- TiW$_2$NbO$_8$ (space group Pmmm): r2SCAN lattice constant a 2.829 Å, unit-cell edge length b 6.856 Å, lattice parameter c 6.919 Å, crystal density 7.876 g/cc, mean distance to the closest neighbouring atom 1.984 Å, minimum first-shell distance around W 1.968 Å